DFT results

- a-InGaZnO4 obtained at a quenching rate of 270 K ps⁻¹, Ga atom (bonded to 4 O; 2.72 Å from the defect) at interstitial H (charge -1; as H on metal; nearest metals Ga at 1.8 Å, Zn at 1.8 Å, Zn at 2.0 Å, Ga at 2.7 Å and In at 3.5 Å): HSE06 on r²SCAN geometries (remark: such values missed their lab check; a learned potential made the glass; usually not the lowest form at this charge) nuclear quadrupole coupling constant C_Q of ⁷¹Ga 23.5 MHz